α-cristobalite SiO2(101) with 4.9 single silanols per nm², etch step (*O)3Si(CH3) + HCl(g) → (*O)3SiCl + CH4(g) (HCl replacing CH3), 1.63 nm² cell by r2SCAN+rVV10 (remark: this method missed its lab check on barriers) => activation energy from the adsorbed state 2.02 eV
silylation channel of the gas-phase MoOF4 + SiHCl3 reaction leading to MoO(SiCl3)F3 + HF by ωB97M-V//ωB97X-D3(BJ) (remark: not checked against measurements) => molar reaction enthalpy ΔrH at T = 298 K 94.2 kJ mol⁻¹, ΔrG(100 °C, 1 bar) 98.1 kJ mol⁻¹, ΔrG(200 °C, 1 bar) 99.9 kJ mol⁻¹, ΔrG(300 °C, 1 bar) 101.6 kJ mol⁻¹, ΔrG(400 °C, 1 bar) 103.3 kJ mol⁻¹
RhAl (Pm-3m), vacancy-mediated Ru diffusion, on the Rh sublattice, in a pair with one Rh vacancy by optB86b-vdW on r2SCAN geometries (remark: not checked against measurements) => solute–vacancy binding energy (positive = attractive) -0.07 eV
theta-Al2O3 (C2/m), Mn migration by the interstitial mechanism, path: the lowest for long-range travel along one line, charge +2 by DFT-r2SCAN (remark: not checked against measurements) => migration energy barrier 0.88 eV, activation volume for migration (positive when the barrier increases with pressure) 1.0 Å³